DFT results

Q: What does r2SCAN give for La₃YCu₂O₈ (P4mm) (remark: has imaginary modes; without LO-TO splitting)?
A: The top optical phonon is 534 cm⁻¹.

Task: estimate the HSE06 result for rhombohedral LaGaO₃.
Answer: electronic permittivity 4.34, refractive index 2.08, birefringence 0.045, reflectance below the gap 0.124 and electronic polarisability 7.42 Å³ per formula unit